Computed values

Q: What does HSE06 give for FeIn4 (Im-3m)?
A: The volume per atom is 22.6 Å³/atom.

Task: estimate the r2SCAN result for Lu2Pb2O7 (Fd-3m, no. 227).
Answer: volume per atom 13.5 Å³/atom

Q: What does PBEsol give for SnGe3Te4 (Pmmm) (at 0.5 GPa)?
A: The volume per atom is 26.9 Å³/atom.

Task: estimate the PET-MAD-S 1.6 (machine-learned potential) result for cobalt carbodiimide (P63/mmc, no. 194).
Answer: volume per atom 8.8 Å³/atom

Q: What does r2SCAN+rVV10 give for Ni5AuIn9 (P31m)?
A: The volume per atom is 18.1 Å³/atom.

Task: estimate the PBEsol result for Ba2Zn2As2O (I4/mmm, no. 139).
Answer: volume per atom 22.7 Å³/atom

Task: estimate the r2SCAN result for Cd3GeO (Pm-3m, no. 221).
Answer: volume per atom 19.0 Å³/atom

Q: What does r2SCAN give for Pd2MnGa (Fm-3m, no. 225)?
A: The volume per atom is 14.6 Å³/atom.